Crystal	Space group	Case	Theory	Remark	Result
Al2NP	P3m1	+0.5% (0001) biaxial strain	r2SCAN meta-GGA	-	volume per atom 15.1 Å³/atom
In2Zn2CdO6	R3m	-	HSE06 hybrid DFT	-	calculated energy band gap 2.07 eV
In2Mg3AgLa	P-4m2	-	HSEsol	-	volume per atom 24.5 Å³/atom
Nb5TaN6	P-6m2	-	r2SCAN meta-GGA	-	lattice parameter a 2.967 Å; cell parameter along the c axis 16.76 Å; density ρ 9.484 g/cm^3; mean distance to the closest neighbouring atom 2.207 Å
MoCr2Nb2Ta	Cmmm	-2.4% (010) biaxial strain	DFT (PBEsol)	-	lowest optical phonon frequency at Γ (imaginary shown as negative) 79.07 cm-1
SnSi9	Imm2	-	HSE06 hybrid DFT	-	calculated smallest direct gap 0.891 eV
Cd2Zn3STe4	R3m	-	PET-MAD-S 1.6 (machine-learned potential)	-	G_VRH 18.60 GPa; modulus of elasticity (Hill average) 49.06 GPa; elastic stiffness constant C11 69.71 GPa; elastic stiffness constant C12 30.59 GPa; elastic stiffness constant C13 29.33 GPa; elastic stiffness constant C33 91.07 GPa
Sn2Ge4Se2TeS3	Cm	-	HSE06 hybrid DFT	doubtful: it relaxed to a cell whose proportions differ from the given one's by over 8%	volume per atom 24.5 Å³/atom